Calculated properties

NaClF (I4/mmm, no. 139); LDA; heat of formation -2.0 eV per atom
YHfGe (P4/nmm); HISS+SOC; computed band gap 0.0 eV
AlMn<sub>2</sub>Ge (I4mm, no. 107), +2% uniaxial deformation along [110], cell otherwise fixed; optPBE-vdW (remark: doubtful: the average over energy may be far from the value at the Fermi level itself, and can even change the other way); density of electronic states g(E) within roughly 0.2 eV on either side of the Fermi level 0.721 states/eV per atom
Ga<sub>2</sub>ZnSe<sub>2</sub>Te<sub>2</sub> (P1, no. 1); r2SCAN+D3(BJ)-ATM; CBM effective mass 0.16 m0
Mo4IrRh3 (I4/mmm); RPA@r2SCAN; heat of formation -0.2 eV per atom
CsMg3ZnPAs2 (Pmm2); LAK (remark: doubtful: it includes the strain energy of another functional's geometry); heat of formation -0.7 eV per atom
AlGa<sub>2</sub>BSb<sub>4</sub> (P3m1, no. 156), (0001) plane strained biaxially by -1%; OFR2; density of electronic states g(E) within roughly 0.2 eV on either side of the Fermi level 0.039 states/eV per atom; total energy per atom referenced to zero strain 2.286 meV/atom; mean in-plane normal stress in the tension-positive convention -1.442 GPa
PtK<sub>2</sub>Se<sub>2</sub> (Immm, no. 71); PBEsol; static relative permittivity 10